First-principles data

compound; symmetry; case; theory; calculated band gap [eV]
Ti₂Fe₄SnC; P4/mmm; under 10 GPa pressure; PBE; 0.00
Co2PtPd; Cmmm; spins ferromagnetic; PBE; 0.00
Ge2Si3; R-3m; -; LDA; 0.27
ordered Mg₀.₇₅Zn₀.₂₅O; P4/mmm; -; PBE0; 5.44
Sb; -; sheet; PBEsol+D3(BJ); 0.00
ZrTiSi4; F222; +2.4% biaxial strain in the (001) plane; r²SCAN; 0.00
Co6PtNi; P4/mmm; -; vdW-DF-cx; 0.00
Ge₂SbGaTe₅; P3m1; -0.75% biaxial strain parallel to (0001); LDA; 0.00